{"formula": "NbO", "sg": "Pm-3m", "case": "at 10 GPa", "xc": "r²SCAN+D3(BJ)", "near-Fermi-level density of states (DOS, window half-width ≈ 0.2 eV) [states/eV per atom]": 0.326}
{"formula": "TaCaBa2Se6", "sg": "No. 12", "xc": "r2SCAN meta-GGA", "near-Fermi-level density of states (DOS, window half-width ≈ 0.2 eV) [states/eV per atom]": 0.473}